First-principles data

1. Sc₂Ni₂SnS (R3m), (0001)-plane biaxial strain: +1%: LDA (remark: doubtful) DOS near EF (about ±0.2 eV) 0.126 states/eV per atom
2. Pt₂IrNiSi₄ (Pm): AM05 DOS near EF (about ±0.2 eV) 0.253 states/eV per atom
3. VNi₃ (I4/mmm), lattice parameters set to VPd₃ values: PBEsol DOS near EF (about ±0.2 eV) 0.968 states/eV per atom, average vF 2.047 10⁵ m/s, maximum local spin moment 0.000 μB
4. fluorite-type LuH2 (Fm-3m), +1.5% biaxial strain in the (110) plane: LDA DOS near EF (about ±0.2 eV) 0.196 states/eV per atom, average vF 7.033 10⁵ m/s, ΔE vs. the undeformed cell 2.953 meV/atom, mean in-plane stress (negative in compression) 3.191 GPa
5. Pt₄GeSi₃ (Pm), ε_[100] = -1%, uniaxial: LDA DOS near EF (about ±0.2 eV) 0.232 states/eV per atom, ΔE vs. the undeformed cell 0.790 meV/atom, axial stress under uniaxial loading (tensile positive) -1.701 GPa
6. HfNbO4 (P-4m2), +1% uniaxial strain along [001]: PBEsol DOS near EF (about ±0.2 eV) 0.651 states/eV per atom, ΔE vs. the undeformed cell 0.714 meV/atom, axial stress under uniaxial loading (tensile positive) 2.819 GPa
7. Pt₂Fe₃ (I4/mmm): r2SCAN DOS near EF (about ±0.2 eV) 0.685 states/eV per atom, spin polarization near the Fermi level -63.49 %, maximum local spin moment 3.090 μB
8. Ti₃GeO₄ (Imm2): LDA DOS near EF (about ±0.2 eV) 0.432 states/eV per atom
9. WSe3 (Pm-3m): TPSS DOS near EF (about ±0.2 eV) 0.725 states/eV per atom
10. VWCrN3 (P3m1), on the lattice of TaWCrN3: PBEsol DOS near EF (about ±0.2 eV) 0.709 states/eV per atom, spin polarization near the Fermi level 35.65 %, maximum local spin moment 0.909 μB
11. rock-salt ZrC (Fm-3m): PBE DOS near EF (about ±0.2 eV) 0.153 states/eV per atom, average vF 5.576 10⁵ m/s
12. SnPbGe₂ (Pmm2), +1.5% [010]/[100] shear strain: PBEsol DOS near EF (about ±0.2 eV) 0.193 states/eV per atom, average vF 5.670 10⁵ m/s, ΔE vs. the undeformed cell 0.316 meV/atom, σ_shear 0.222 GPa
13. TaRuCoAl (P4mm): LDA DOS near EF (about ±0.2 eV) 0.565 states/eV per atom, average vF 3.370 10⁵ m/s
14. CuInAsCl (R3m), lattice parameters set to CuGaAsCl values: r2SCAN+D3(BJ) (remark: doubtful) DOS near EF (about ±0.2 eV) 0.423 states/eV per atom
15. MgSnAs₂ (Ima2): PBE DOS near EF (about ±0.2 eV) 0.446 states/eV per atom
16. Mo₂GaC MAX phase (P6₃/mmc), (11-20)-plane biaxial strain: -2.4%: PBEsol DOS near EF (about ±0.2 eV) 0.548 states/eV per atom, ΔE vs. the undeformed cell 17.87 meV/atom, mean in-plane stress (negative in compression) -9.082 GPa